Simulation summary

An H atom (of a hydroxyl; nearest O at 1.004 and 1.69 Å; its O has Zn at 1.98 Å (which has 4 O), In at 2.15 Å (5 O), Zn at 2.20 Å (4 O)) at interstitial H (charge +1; as a hydroxyl; nearest metals Zn at 2.5 Å, Zn at 2.5 Å, In at 2.6 Å, Zn at 2.9 Å and Zn at 2.9 Å) in amorphous indium zinc oxide with an atomic In:Zn ratio of 1:1 was studied in r²SCAN (remark: such values missed their lab check, which had only other elements; a learned potential made the glass), where its quadrupole coupling C_Q of ²H equals 0.186 MHz and its field-gradient asymmetry η equals 0.01.
An H atom (neighbours Zn at 1.62 Å (which has 3 O), Zn at 1.71 Å (3 O); nearest O at 2.42 and 2.97 Å) at an O vacancy holding one H (charge +1; as H on metal; the missing O was bonded to 4 Zn; nearest metals Zn at 1.9 Å, Zn at 2.0 Å, Zn at 2.1 Å, Zn at 3.1 Å and Zn at 3.1 Å) in amorphous indium zinc oxide with an atomic In:Zn ratio of 1:5 was studied in r²SCAN (remark: such values missed their lab check, which had only other elements; a learned potential made the glass), where its quadrupole coupling C_Q of ²H equals 0.059 MHz and its field-gradient asymmetry η equals 0.57.
Within LAK on r2SCAN geometries, an H atom (neighbours In at 1.91 Å (which has 5 O), In at 1.95 Å (5 O); nearest O at 2.56 and 2.57 Å) at an O vacancy holding two H (charge 0; as two H on metals; the missing O was bonded to 4 In; nearest metals In at 2.2 Å, In at 2.2 Å, In at 2.3 Å, In at 2.4 Å and Ga at 3.7 Å) in amorphous indium gallium oxide with an atomic In:Ga ratio of 2:1 (remark: such values missed their lab check, which had only other elements; a learned potential made the glass) is found to have a quadrupole coupling C_Q of ²H of 0.039 MHz and a field-gradient asymmetry η of 0.84.
An H atom (neighbours Ga at 1.53 Å (which has 3 O); nearest O at 2.33 and 2.76 Å) at interstitial H (charge -1; as H on metal; nearest metals Ga at 1.5 Å, Ga at 2.7 Å, Ga at 2.9 Å, In at 3.2 Å and Ga at 3.3 Å) in amorphous indium gallium oxide with an atomic In:Ga ratio of 1:5 was studied in r²SCAN (remark: such values missed their lab check, which had only other elements; a learned potential made the glass; usually not the lowest form at this charge; includes a lasting rearrangement of the glass), where its quadrupole coupling C_Q of ²H equals 0.079 MHz and its field-gradient asymmetry η equals 0.06.
An H atom (neighbours Ga at 1.55 Å (which has 3 O); nearest O at 2.30 and 2.65 Å) at an O vacancy holding two H (charge 0; as two H on metals; the missing O was bonded to 3 Ga; nearest metals Ga at 1.7 Å, Ga at 2.1 Å, Ga at 2.9 Å, Ga at 3.2 Å and Ga at 3.5 Å) in amorphous Ga2O3 was studied in r²SCAN (remark: such values missed their lab check, which had only other elements; a learned potential made the glass), where its quadrupole coupling C_Q of ²H equals 0.074 MHz and its field-gradient asymmetry η equals 0.13.
An H atom (neighbours In at 1.84 Å (which has 4 O), In at 2.18 Å (5 O); nearest O at 2.68 and 2.69 Å) at an O vacancy with one H 2.5 Å away (charge -1; as H on metal; the missing O was bonded to 3 In; the metals nearest to the vacant site are In at 1.7 Å, In at 2.0 Å, In at 2.5 Å, In at 3.3 Å and In at 4.0 Å) in amorphous In2O3 was studied in r²SCAN (remark: such values missed their lab check, which had only other elements; a learned potential made the glass; it may ionize in a larger cell; metals trap two of the electrons, and in HSE06 such forms are almost never as stable as charge +1), where its quadrupole coupling C_Q of ²H equals 0.037 MHz and its field-gradient asymmetry η equals 0.48.
An H atom (of a hydroxyl; nearest O at 0.970 and 2.37 Å; its O has Ga at 1.91 Å (which has 4 O), Ga at 1.94 Å (5 O)) at interstitial H (charge +1; as a hydroxyl; nearest metals Ga at 2.4 Å, Ga at 2.5 Å, Ga at 2.9 Å, Ga at 3.0 Å and Ga at 3.0 Å) in amorphous gallium zinc oxide with an atomic Ga:Zn ratio of 5:1 was studied in r²SCAN (remark: such values missed their lab check, which had only other elements; a learned potential made the glass), where its quadrupole coupling C_Q of ²H equals 0.281 MHz and its field-gradient asymmetry η equals 0.09.
An H atom (neighbours In at 2.01 Å (which has 3 O), In at 2.04 Å (5 O); nearest O at 2.52 and 2.62 Å) at an O vacancy holding one H (charge -1; as H on metal; the missing O was bonded to 4 In; nearest metals In at 1.7 Å, In at 2.4 Å, In at 2.5 Å, In at 2.5 Å and Zn at 2.8 Å) in amorphous indium zinc oxide with an atomic In:Zn ratio of 2:1 was studied in LAK on r2SCAN geometries (remark: such values missed their lab check, which had only other elements; a learned potential made the glass; it may ionize in a larger cell; metals trap two of the electrons, and in HSE06 such forms are almost never as stable as charge +1; includes a lasting rearrangement of the glass), where its quadrupole coupling C_Q of ²H equals 0.034 MHz and its field-gradient asymmetry η equals 0.29.
An H atom (neighbours Zn at 1.63 Å (which has 3 O), Zn at 1.69 Å (3 O), Zn at 2.20 Å (3 O); nearest O at 2.74 and 2.77 Å) at an O vacancy holding one H (charge -1; as H on metal; the missing O was bonded to 4 Zn; nearest metals Zn at 1.8 Å, Zn at 1.8 Å, Zn at 2.0 Å, Zn at 2.1 Å and Zn at 2.9 Å) in amorphous indium zinc oxide with an atomic In:Zn ratio of 1:2 was studied in HSE06 on r2SCAN geometries (remark: such values missed their lab check, which had only other elements; a learned potential made the glass; it may ionize in a larger cell; metals trap two of the electrons, and in HSE06 such forms are almost never as stable as charge +1), where its quadrupole coupling C_Q of ²H equals 0.058 MHz and its field-gradient asymmetry η equals 0.72.
An H atom (neighbours Ga at 1.69 Å (which has 4 O), Ga at 1.76 Å (4 O); nearest O at 2.39 and 2.39 Å) at interstitial H (charge -1; as H on metal; nearest metals Ga at 1.7 Å, Ga at 1.8 Å, Zn at 2.7 Å, Zn at 3.0 Å and Ga at 3.1 Å) in amorphous gallium zinc oxide with an atomic Ga:Zn ratio of 2:1 was studied in r²SCAN (remark: such values missed their lab check, which had only other elements; a learned potential made the glass; usually not the lowest form at this charge), where its quadrupole coupling C_Q of ²H equals 0.059 MHz and its field-gradient asymmetry η equals 0.51.
Within HSE06 on r2SCAN geometries, an H atom (neighbours Ga at 1.63 Å (which has 5 O), Ga at 1.65 Å (5 O); nearest O at 2.34 and 2.41 Å) at interstitial H (charge -1; as H on metal; nearest metals Ga at 1.6 Å, Ga at 1.6 Å, Ga at 2.5 Å, Ga at 3.1 Å and Ga at 3.3 Å) in amorphous In-Ga-Zn-O (In:Ga:Zn = 1:4:1) (remark: such values missed their lab check, which had only other elements; a learned potential made the glass; usually not the lowest form at this charge; includes a lasting rearrangement of the glass) is found to have a quadrupole coupling C_Q of ²H of 0.119 MHz and a field-gradient asymmetry η of 0.11.
An H atom (neighbours Ga at 1.62 Å (which has 3 O), In at 2.16 Å (5 O); nearest O at 2.69 and 2.78 Å) at an O vacancy holding two H (charge +2; as one H on metal and a hydroxyl; the missing O was bonded to 1 In, 2 Ga and 1 Zn; nearest metals Ga at 1.8 Å, Ga at 2.3 Å, In at 2.4 Å, Zn at 2.8 Å and Ga at 3.4 Å) in amorphous In-Ga-Zn-O (In:Ga:Zn = 2:3:1) was studied in LAK on r2SCAN geometries (remark: such values missed their lab check, which had only other elements; a learned potential made the glass), where its quadrupole coupling C_Q of ²H equals 0.064 MHz and its field-gradient asymmetry η equals 0.38.
Within LAK on r2SCAN geometries, an H atom (neighbours Ga at 1.62 Å (which has 3 O), Zn at 1.73 Å (3 O); nearest O at 2.72 and 2.72 Å) at an O vacancy with one H 2.1 Å away (charge +1; as H on metal; the missing O was bonded to 3 Ga; the metals nearest to the vacant site are Ga at 1.9 Å, Ga at 2.2 Å, Ga at 2.4 Å, Zn at 2.6 Å and Zn at 2.7 Å) in amorphous Ga-Zn oxide (Ga:Zn = 1:2) (remark: such values missed their lab check, which had only other elements; a learned potential made the glass) is found to have a quadrupole coupling C_Q of ²H of 0.069 MHz and a field-gradient asymmetry η of 0.47.
Within r²SCAN, an H atom (of a hydroxyl; nearest O at 0.973 and 2.41 Å; its O has In at 2.24 Å (which has 6 O), In at 2.30 Å (6 O), In at 2.32 Å (5 O)) at interstitial H (charge -1; as a hydroxyl; nearest metals In at 2.6 Å, In at 3.0 Å, In at 3.0 Å, In at 3.3 Å and In at 3.3 Å) in amorphous indium zinc oxide with an atomic In:Zn ratio of 5:1 (remark: such values missed their lab check, which had only other elements; a learned potential made the glass; the structure isn't a minimum in HSE06; it may ionize in a larger cell; metals trap two of the electrons, and in HSE06 such forms are almost never as stable as charge +1; includes a lasting rearrangement of the glass) is found to have a quadrupole coupling C_Q of ²H of 0.279 MHz and a field-gradient asymmetry η of 0.01.
An H atom (neighbours Zn at 1.72 Å (which has 3 O), In at 1.96 Å (4 O); nearest O at 2.44 and 2.46 Å) at an O vacancy with one H 2.2 Å away (charge -1; as H on metal; the missing O was bonded to 2 In and 1 Ga; the metals nearest to the vacant site are In at 1.4 Å, In at 1.9 Å, Ga at 2.9 Å, Zn at 3.0 Å and Ga at 3.1 Å) in low-density a-InGaZnO4 model with ρ = 5.53 g·cm⁻³ was studied in LAK on r2SCAN geometries (remark: such values missed their lab check, which had only other elements; a learned potential made the glass; it may ionize in a larger cell; metals trap two of the electrons, and in HSE06 such forms are almost never as stable as charge +1), where its quadrupole coupling C_Q of ²H equals -0.037 MHz and its field-gradient asymmetry η equals 0.69.
An H atom (of a hydroxyl; nearest O at 0.977 and 1.98 Å; its O has In at 2.14 Å (which has 5 O), In at 2.20 Å (6 O)) at interstitial H (charge +1; as a hydroxyl; nearest metals In at 2.6 Å, Ga at 2.7 Å, In at 2.7 Å, In at 3.3 Å and In at 3.4 Å) in amorphous In-Ga-Zn oxide (In:Ga:Zn = 10:1:1) was studied in HSE06 on r2SCAN geometries (remark: such values missed their lab check, which had only other elements; a learned potential made the glass; includes a lasting rearrangement of the glass), where its quadrupole coupling C_Q of ²H equals 0.261 MHz and its field-gradient asymmetry η equals 0.09.
An H atom (neighbours In at 1.77 Å (which has 4 O), Zn at 1.96 Å (4 O); nearest O at 2.38 and 2.48 Å) at interstitial H (charge -1; as H on metal; nearest metals In at 1.8 Å, Zn at 2.0 Å, In at 2.6 Å, Ga at 3.0 Å and Ga at 3.2 Å) in amorphous In-Ga-Zn-O (In:Ga:Zn = 4:1:1) was studied in LAK on r2SCAN geometries (remark: such values missed their lab check, which had only other elements; a learned potential made the glass; usually not the lowest form at this charge), where its quadrupole coupling C_Q of ²H equals 0.058 MHz and its field-gradient asymmetry η equals 0.17.
An H atom (of a hydroxyl; nearest O at 0.967 and 2.51 Å; its O has Ga at 1.90 Å (which has 4 O), Ga at 1.95 Å (5 O)) at interstitial H (charge +1; as a hydroxyl; nearest metals Ga at 2.4 Å, Ga at 2.5 Å, Zn at 2.9 Å, In at 3.1 Å and Ga at 3.2 Å) in amorphous In-Ga-Zn-O (In:Ga:Zn = 1:2:1) was studied in HSE06 on r2SCAN geometries (remark: such values missed their lab check, which had only other elements; a learned potential made the glass), where its quadrupole coupling C_Q of ²H equals 0.296 MHz and its field-gradient asymmetry η equals 0.07.
Within LAK on r2SCAN geometries, an H atom (neighbours Zn at 1.66 Å (which has 3 O), Zn at 1.69 Å (4 O); nearest O at 2.54 and 2.79 Å) at interstitial H (charge -1; as H on metal; nearest metals Zn at 1.7 Å, Zn at 1.7 Å, Zn at 2.6 Å, Zn at 2.7 Å and Zn at 3.0 Å) in amorphous In-Ga-Zn-O (In:Ga:Zn = 2:1:3) (remark: such values missed their lab check, which had only other elements; a learned potential made the glass; usually not the lowest form at this charge; includes a lasting rearrangement of the glass) is found to have a quadrupole coupling C_Q of ²H of 0.058 MHz and a field-gradient asymmetry η of 0.59.
Within LAK on r2SCAN geometries, an H atom (of a hydroxyl; nearest O at 0.985 and 1.78 Å; its O has Ga at 1.88 Å (which has 4 O), Zn at 1.99 Å (4 O)) at interstitial H (charge -1; as a hydroxyl; nearest metals Zn at 2.4 Å, Ga at 2.5 Å, Ga at 2.6 Å, Zn at 2.6 Å and Ga at 2.9 Å) in amorphous gallium zinc oxide with an atomic Ga:Zn ratio of 1:1 (remark: such values missed their lab check, which had only other elements; a learned potential made the glass; metals trap two of the electrons) is found to have a quadrupole coupling C_Q of ²H of 0.229 MHz and a field-gradient asymmetry η of 0.08.
Within LAK on r2SCAN geometries, an H atom (of a hydroxyl; nearest O at 1.008 and 1.56 Å; its O has Zn at 1.99 Å (which has 4 O), Zn at 2.00 Å (5 O), Zn at 2.07 Å (5 O)) at interstitial H (charge +1; as a hydroxyl; nearest metals Zn at 2.4 Å, Zn at 2.5 Å, Zn at 2.5 Å, Zn at 2.6 Å and Zn at 2.8 Å) in amorphous gallium zinc oxide with an atomic Ga:Zn ratio of 1:5 (remark: such values missed their lab check, which had only other elements; a learned potential made the glass; includes a lasting rearrangement of the glass) is found to have a quadrupole coupling C_Q of ²H of 0.167 MHz and a field-gradient asymmetry η of 0.04.
Within LAK on r2SCAN geometries, an H atom (neighbours Zn at 1.64 Å (which has 3 O), Zn at 1.78 Å (4 O); nearest O at 2.44 and 2.52 Å) at an O vacancy with one H 2.1 Å away (charge -1; as H on metal; the missing O was bonded to 2 Ga and 1 Zn; the metals nearest to the vacant site are Ga at 1.4 Å, Ga at 1.4 Å, Zn at 2.1 Å, In at 3.1 Å and Zn at 3.1 Å) in amorphous In-Ga-Zn-O (In:Ga:Zn = 1:1:2) (remark: such values missed their lab check, which had only other elements; a learned potential made the glass; metals trap two of the electrons, and in HSE06 such forms are almost never as stable as charge +1; the sign means little, as η is near 1) is found to have a quadrupole coupling C_Q of ²H of 0.041 MHz and a field-gradient asymmetry η of 0.90.
An H atom (of a hydroxyl; nearest O at 0.977 and 2.00 Å; its O has Ga at 1.89 Å (which has 4 O), Zn at 2.10 Å (5 O), Zn at 2.21 Å (4 O)) at interstitial H (charge +1; as a hydroxyl; nearest metals Zn at 2.3 Å, Ga at 2.5 Å, Ga at 2.6 Å, Zn at 2.7 Å and Ga at 3.1 Å) in amorphous In-Ga-Zn-O (In:Ga:Zn = 1:3:6) was studied in HSE06 on r2SCAN geometries (remark: such values missed their lab check, which had only other elements; a learned potential made the glass), where its quadrupole coupling C_Q of ²H equals 0.262 MHz and its field-gradient asymmetry η equals 0.01.
Within LAK on r2SCAN geometries, an H atom (neighbours In at 1.74 Å (which has 4 O), In at 2.32 Å (5 O); nearest O at 2.40 and 2.62 Å) at an O vacancy holding one H (charge -1; as H on metal; the missing O was bonded to 4 In; nearest metals In at 1.7 Å, In at 2.3 Å, In at 2.4 Å, In at 2.7 Å and In at 3.2 Å) in amorphous indium gallium oxide with an atomic In:Ga ratio of 3:1 (remark: such values missed their lab check, which had only other elements; a learned potential made the glass; it may ionize in a larger cell; metals trap two of the electrons, and in HSE06 such forms are almost never as stable as charge +1) is found to have a quadrupole coupling C_Q of ²H of 0.053 MHz and a field-gradient asymmetry η of 0.38.
An H atom (of a hydroxyl; nearest O at 1.000 and 1.68 Å; its O has Ga at 1.96 Å (which has 3 O), Zn at 2.01 Å (5 O), Zn at 2.20 Å (4 O)) at an O vacancy holding two H (charge +2; as one H on metal and a hydroxyl; the missing O was bonded to 2 Ga and 2 Zn; nearest metals Zn at 1.5 Å, Ga at 1.9 Å, Zn at 2.2 Å, Ga at 2.3 Å and Ga at 3.3 Å) in amorphous In-Ga-Zn oxide (In:Ga:Zn = 1:3:2) was studied in HSE06 on r2SCAN geometries (remark: such values missed their lab check, which had only other elements; a learned potential made the glass), where its quadrupole coupling C_Q of ²H equals 0.196 MHz and its field-gradient asymmetry η equals 0.07.
An H atom (of a hydroxyl; nearest O at 0.970 and 2.44 Å; its O has Ga at 1.89 Å (which has 4 O), In at 2.22 Å (6 O); H at 1.60 Å) at an O vacancy holding two H (charge +2; as one H on metal and a hydroxyl; the missing O was bonded to 1 In, 1 Ga and 1 Zn; nearest metals Zn at 1.9 Å, Ga at 1.9 Å, In at 2.3 Å, Ga at 3.3 Å and In at 3.7 Å) in amorphous In-Ga-Zn oxide (In:Ga:Zn = 3:2:1) was studied in r²SCAN (remark: such values missed their lab check, which had only other elements; a learned potential made the glass), where its quadrupole coupling C_Q of ²H equals 0.278 MHz and its field-gradient asymmetry η equals 0.08.
Within LAK on r2SCAN geometries, an H atom (of a hydroxyl; nearest O at 1.004 and 1.64 Å; its O has Ga at 1.94 Å (which has 4 O), In at 2.28 Å (6 O), In at 2.40 Å (4 O)) at interstitial H (charge -1; as a hydroxyl; nearest metals Ga at 2.3 Å, Ga at 2.6 Å, In at 2.6 Å, Ga at 2.6 Å and In at 2.7 Å) in amorphous indium gallium oxide with an atomic In:Ga ratio of 1:1 (remark: such values missed their lab check, which had only other elements; a learned potential made the glass; metals trap two of the electrons, and in HSE06 such forms are almost never as stable as charge +1; includes a lasting rearrangement of the glass) is found to have a quadrupole coupling C_Q of ²H of 0.177 MHz and a field-gradient asymmetry η of 0.07.
An H atom (of a hydroxyl; nearest O at 0.973 and 2.35 Å; its O has Zn at 1.99 Å (which has 4 O), In at 2.24 Å (4 O), In at 2.44 Å (6 O)) at interstitial H (charge -1; as a hydroxyl; nearest metals Zn at 2.4 Å, In at 2.7 Å, In at 2.8 Å, In at 2.8 Å and Ga at 3.4 Å) in amorphous In-Ga-Zn-O (In:Ga:Zn = 4:2:3) was studied in HSE06 on r2SCAN geometries (remark: such values missed their lab check, which had only other elements; a learned potential made the glass; it may ionize in a larger cell; metals trap two of the electrons, and in HSE06 such forms are almost never as stable as charge +1; includes a lasting rearrangement of the glass), where its quadrupole coupling C_Q of ²H equals 0.281 MHz and its field-gradient asymmetry η equals 0.03.
Within LAK on r2SCAN geometries, an H atom (of a hydroxyl; nearest O at 0.991 and 1.71 Å; its O has Zn at 2.02 Å (which has 5 O), In at 2.33 Å (5 O), In at 2.33 Å (5 O)) at interstitial H (charge -1; as a hydroxyl; nearest metals Zn at 2.5 Å, In at 2.7 Å, In at 2.8 Å, In at 3.0 Å and Zn at 3.1 Å) in amorphous In-Ga-Zn oxide (In:Ga:Zn = 2:1:2) (remark: such values missed their lab check, which had only other elements; a learned potential made the glass; metals trap two of the electrons, and in HSE06 such forms are almost never as stable as charge +1; includes a lasting rearrangement of the glass) is found to have a quadrupole coupling C_Q of ²H of 0.217 MHz and a field-gradient asymmetry η of 0.03.
Within r²SCAN, an H atom (of a hydroxyl; nearest O at 0.980 and 2.15 Å; its O has Zn at 2.11 Å (which has 4 O), In at 2.17 Å (5 O), In at 2.34 Å (6 O)) at interstitial H (charge +1; as a hydroxyl; nearest metals Zn at 2.4 Å, In at 2.5 Å, Zn at 2.7 Å, In at 2.8 Å and Ga at 2.8 Å) in amorphous In-Ga-Zn-O (In:Ga:Zn = 3:1:2) (remark: such values missed their lab check, which had only other elements; a learned potential made the glass) is found to have a quadrupole coupling C_Q of ²H of 0.254 MHz and a field-gradient asymmetry η of 0.05.
Within HSE06 on r2SCAN geometries, an H atom (neighbours Ga at 1.64 Å (which has 4 O), In at 2.34 Å (2 O); nearest O at 2.60 and 2.64 Å) at an O vacancy with one H 3.7 Å away (charge -1; as H on metal; the missing O was bonded to 1 In, 1 Ga and 1 Zn; the metals nearest to the vacant site are In at 2.2 Å, In at 2.6 Å, Ga at 3.3 Å, Zn at 3.6 Å and Ga at 3.8 Å) in amorphous In-Ga-Zn-O (In:Ga:Zn = 2:1:1) (remark: such values missed their lab check, which had only other elements; a learned potential made the glass; it may ionize in a larger cell; metals trap two of the electrons, and in HSE06 such forms are almost never as stable as charge +1; includes a lasting rearrangement of the glass) is found to have a quadrupole coupling C_Q of ²H of 0.061 MHz and a field-gradient asymmetry η of 0.13.
Within LAK on r2SCAN geometries, an H atom (of a hydroxyl; nearest O at 0.983 and 1.90 Å; its O has In at 2.13 Å (which has 5 O), In at 2.16 Å (5 O)) at interstitial H (charge -1; as a hydroxyl; nearest metals In at 2.4 Å, In at 2.7 Å, In at 2.7 Å, In at 3.0 Å and Ga at 3.2 Å) in amorphous In-Ga-Zn-O (In:Ga:Zn = 3:1:1) (remark: such values missed their lab check, which had only other elements; a learned potential made the glass; the structure isn't a minimum in HSE06; it may ionize in a larger cell; metals trap two of the electrons, and in HSE06 such forms are almost never as stable as charge +1) is found to have a quadrupole coupling C_Q of ²H of 0.242 MHz and a field-gradient asymmetry η of 0.06.